First-principles data

With HSE06+SOC, we obtain for holes in In2GaAlTe4 (C2) a Seebeck coefficient S at T = 300 K and doping concentration 1e+18 cm⁻³ of 544 μV K⁻¹, a Seebeck coefficient S at T = 300 K and doping concentration 1e+19 cm⁻³ of 349 μV K⁻¹, a Seebeck coefficient S at T = 300 K and doping concentration 1e+20 cm⁻³ of 168 μV K⁻¹ and a Seebeck coefficient S at T = 300 K and doping concentration 1e+21 cm⁻³ of 44 μV K⁻¹.
Calculations on the F 1s core level of BaPdF4 (I4/mcm) (reference: LiF, in space group 225) with DFT (r2SCAN) yield a BE shift of 1.83 eV, an initial-state contribution to the core-level shift of 3.21 eV and a relaxation contribution to the binding energy shift of -1.38 eV.
Calculations on negative charge carriers (e⁻) in Zr2SeS3 (C2/m) with r2SCAN+SOC (remark: The undoped crystal's own electrons and holes change the coefficient by 10 μV/K or more up to 10¹⁸ per cm³ at 900 K, and the second set's often at heavier doping and lower temperature too. Those values hang on the gap, and on giving electrons and holes the same relaxation time. r2SCAN usually makes a gap too narrow. HSE06 gives these bands a gap of 1.26 eV) yield a Seebeck coefficient S at T = 900 K and doping concentration 1e+18 cm⁻³ of -403 μV K⁻¹, a Seebeck coefficient S at T = 900 K and doping concentration 1e+19 cm⁻³ of -484 μV K⁻¹, a Seebeck coefficient S at T = 900 K and doping concentration 1e+20 cm⁻³ of -297 μV K⁻¹ and a Seebeck coefficient S at T = 900 K and doping concentration 1e+21 cm⁻³ of -121 μV K⁻¹.
With HSE06+SOC, we obtain for hole carriers in InAlS3 (Cmc21) a Seebeck coefficient S at T = 300 K and doping concentration 1e+18 cm⁻³ of 590 μV K⁻¹, a Seebeck coefficient S at T = 300 K and doping concentration 1e+19 cm⁻³ of 393 μV K⁻¹, a Seebeck coefficient S at T = 300 K and doping concentration 1e+20 cm⁻³ of 208 μV K⁻¹ and a Seebeck coefficient S at T = 300 K and doping concentration 1e+21 cm⁻³ of 79 μV K⁻¹.
Calculations on KGeBr3 (P21/m) with r2SCAN+rVV10 (remark: has imaginary modes) yield a min. phonon freq. (imag. as negative) of -27 1/cm, a maximum phonon frequency of 243 1/cm and a maximum longitudinal phonon frequency at the Gamma point of 243 1/cm.
Calculations on AgAuS2 (C2/m) with r2SCAN+rVV10 yield a root mean square displacement (RMSD) of S along the crystallographic a axis at 298 K of 0.141 Å, a r.m.s. amplitude of vibration of sulfur parallel to the b axis at 298 K of 0.102 Å and a u_rms,∥c(S, 298 K) of 0.122 Å.
With r2SCAN+rVV10, we obtain for SrBi2Te4 (R-3m) a u_rms,∥c(Sr, 298 K) of 0.116 Å, a r.m.s. amplitude of thermal vibration of Sr transverse to the c-axis at T = 298 K of 0.105 Å, a u_rms,∥c(Bi, 298 K) of 0.131 Å, a r.m.s. amplitude of thermal vibration of Bi transverse to the c-axis at T = 298 K of 0.114 Å, a u_rms,∥c(Te, 298 K) of 0.114 Å and a r.m.s. amplitude of thermal vibration of Te transverse to the c-axis at T = 298 K of 0.106 Å.
With PBEsol on HSE06 bands, we obtain for electrons in Li2O (Fm-3m) an all-valley density-of-states mass m_DOS at 300 K of 1.1 mₑ, a 300 K effective density of states of the band of 2.8 ×10¹⁹ per cm³, a calculated Seebeck coefficient S at 300 K and 1 × 10¹⁸ cm⁻³ of -460 μV K⁻¹, a modeled (S²σ)_max at 300 K of 29 μW/(cm K²), an optical permittivity ε_opt of 2.70 and an εs of 7.0.